Simulation summary

low-density amorphous InGaZnO4 (5.53 g/cm³), O atom (bonded to 2 Ga and 1 Zn; 2.91 Å from the defect) (the higher in coupling of 2 such) at an O vacancy holding one H (charge -1; as H on metal; the missing O was bonded to 1 Ga and 2 Zn; nearest metals Ga at 1.6 Å, Zn at 2.4 Å, Zn at 2.8 Å, Zn at 3.3 Å and Ga at 3.3 Å) | r2SCAN (remark: such values missed their lab check; a learned potential made the glass; metals trap two of the electrons, and in HSE06 such forms are almost never as stable as charge +1) | C_Q (e²qQ/h) of ¹⁷O 5.26 MHz | asymmetry parameter of the nuclear quadrupole interaction 0.69
amorphous In-Zn oxide (In:Zn = 1:3), O atom (bonded to 1 In and 3 Zn; 2.87 Å from the defect) at an O vacancy (charge +2; the missing O was bonded to 1 In and 3 Zn; nearest metals In at 2.1 Å, Zn at 2.3 Å, Zn at 2.7 Å, Zn at 3.1 Å and Zn at 3.2 Å) | r2SCAN (remark: such values missed their lab check; a learned potential made the glass) | C_Q (e²qQ/h) of ¹⁷O 4.49 MHz | asymmetry parameter of the nuclear quadrupole interaction 0.61
amorphous indium gallium zinc oxide with an atomic ratio of In:Ga:Zn = 2:1:1, O atom (bonded to 1 In, 1 Ga and 1 Zn; to 1 In, 2 Ga and 1 Zn without the defect; 1.59 Å from the defect) at interstitial H (charge +1; as a hydroxyl; nearest metals Ga at 2.5 Å, Zn at 2.6 Å, In at 2.7 Å, Zn at 2.8 Å and In at 3.0 Å) | LAK on r2SCAN geometries (remark: such values missed their lab check; a learned potential made the glass; includes a lasting rearrangement of the glass) | C_Q (e²qQ/h) of ¹⁷O -2.87 MHz
amorphous indium gallium zinc oxide with an atomic ratio of In:Ga:Zn = 1:1:2, O atom (bonded to 2 In and 2 Zn at 1.92 to 2.30 Å), defect-free quenched configuration #6 | r2SCAN with semicore states (remark: such values missed their lab check; a learned potential made the glass) | C_Q (e²qQ/h) of ¹⁷O -2.26 MHz
amorphous indium gallium zinc oxide with an atomic ratio of In:Ga:Zn = 3:1:2, O atom (bonded to 3 In; 3.55 Å from the defect) at interstitial H (charge -1; as H on metal; nearest metals In at 1.7 Å, Zn at 2.4 Å, Zn at 2.4 Å, Zn at 2.5 Å and In at 2.8 Å) | HSE06 on r2SCAN geometries (remark: such values missed their lab check; a learned potential made the glass; usually not the lowest form at this charge) | C_Q (e²qQ/h) of ¹⁷O 6.62 MHz
amorphous indium gallium zinc oxide with an atomic ratio of In:Ga:Zn = 10:1:1, O atom (bonded to 3 In and 1 Zn; 2.70 Å from the defect) at interstitial H (charge -1; as a hydroxyl; nearest metals In at 2.6 Å, Zn at 2.6 Å, In at 2.7 Å, In at 2.8 Å and Zn at 2.9 Å) | LAK on r2SCAN geometries (remark: such values missed their lab check; a learned potential made the glass; it may ionize in a larger cell; metals trap two of the electrons, and in HSE06 such forms are almost never as stable as charge +1) | C_Q (e²qQ/h) of ¹⁷O -1.98 MHz
amorphous In2O3, O atom (bonded to 4 In at 2.13 to 2.20 Å), defect-free, quenched sample 2 | LAK on r2SCAN geometries (remark: such values missed their lab check; a learned potential made the glass) | C_Q (e²qQ/h) of ¹⁷O -1.83 MHz
amorphous indium gallium zinc oxide with an atomic ratio of In:Ga:Zn = 1:3:2, O atom (bonded to 2 In and 1 Ga at 1.84 to 2.11 Å), defect-free quenched configuration #2 | HSE06 on r2SCAN geometries (remark: such values missed their lab check; a learned potential made the glass) | C_Q (e²qQ/h) of ¹⁷O 5.49 MHz